First-principles data

Mn3Co6Ga2Sn in P-3m1 by DFT-PBEsol (remark: doubtful: the average over energy may be far from the value at the Fermi level itself, and can even change the other way) => spin polarization near the Fermi level 55.45 %
VNb2TaO8 in P2/m, -1.5% biaxial strain in the (100) plane by DFT-PBE => spin polarization near the Fermi level 34.47 %
Ba2LaIrO6 in Fm-3m by DFT-PBE => spin polarization near the Fermi level -94.00 %, max. atomic spin moment ms 0.868 Bohr magnetons
MoTiS3Te in P3m1 by DFT (LDA) (remark: doubtful) => spin polarization near the Fermi level 22.42 %
Bi2RuFeO6 in R3, +2.4% biaxial strain in the (0001) plane, other dimensions held by DFT-PBE (remark: not the ground state; doubtful) => spin polarization near the Fermi level 33.67 %
Cr2CoGa in Fm-3m, at 3 GPa by DFT-PBE (remark: doubtful) => spin polarization near the Fermi level 67.41 %
mawbyite (H2PbFe2As2O10), -1% biaxial strain in the (100) plane by DFT-PBE => spin polarization near the Fermi level -19.16 %, max. atomic spin moment ms 3.804 Bohr magnetons, strain energy 1.183 meV atom⁻¹, average in-plane normal stress (+ tensile, − compressive) -1.476 GPa
Mn3RuSn4 in R3, at 4 GPa by DFT-PBE (remark: doubtful) => spin polarization near the Fermi level -37.79 %
CsGaRe2O6 in P4/mmm, +2.25% shear strain between [100] and [001] by DFT-PBEsol (remark: doubtful: the run may have ended in a false, metastable or unconverged electronic or spin state) => spin polarization near the Fermi level -8.37 %, max. atomic spin moment ms 0.030 Bohr magnetons
CrZr3N4 in R-3m by DFT-PBE => spin polarization near the Fermi level -20.37 %, max. atomic spin moment ms 2.136 Bohr magnetons
MnFePd6 in Fm-3m, +1.5% biaxial strain in the (001) plane by DFT-r2SCAN (remark: doubtful) => spin polarization near the Fermi level -39.25 %
ZrVSe2Te2, sheet by DFT (LDA) => spin polarization near the Fermi level 59.16 %, max. atomic spin moment ms 1.092 Bohr magnetons
WCrO6 in P4/mmm, on the lattice of WMoO6 by DFT-PBE => spin polarization near the Fermi level -46.48 %
AgCuCoSn in F-43m, at 10 GPa by LDA (VWN) (remark: doubtful) => spin polarization near the Fermi level -13.08 %, max. atomic spin moment ms 0.246 Bohr magnetons
CoFe in Fd-3m by RPBE => spin polarization near the Fermi level -35.76 %, max. atomic spin moment ms 2.442 Bohr magnetons [measured: CoFe (Pm-3m): ordered moment 2.9 μB (for Fe)]
IrRh2Co9 in P-62m, +0.75% biaxial strain in the (0001) plane by DFT-PBE => spin polarization near the Fermi level -34.68 %, max. atomic spin moment ms 1.779 Bohr magnetons, strain energy 1.717 meV atom⁻¹, average in-plane normal stress (+ tensile, − compressive) 3.398 GPa